Within r²SCAN, an O atom (bonded to 1 In, 1 Ga and 2 Zn; 2.77 Å from the defect) at interstitial H (charge -1; as a hydroxyl; nearest metals Zn at 2.4 Å, Zn at 2.6 Å, In at 2.8 Å, Zn at 3.2 Å and In at 3.3 Å) in a-InGaZnO4 (low density, 5.53 g/cc) (remark: such values missed their lab check; a learned potential made the glass; metals trap two of the electrons, and in HSE06 such forms are almost never as stable as charge +1; the sign means little, as η is near 1) is found to have an electric quadrupole coupling constant C_Q of the O-17 nucleus of -2.04 MHz and a quadrupolar asymmetry parameter ηQ of 0.94.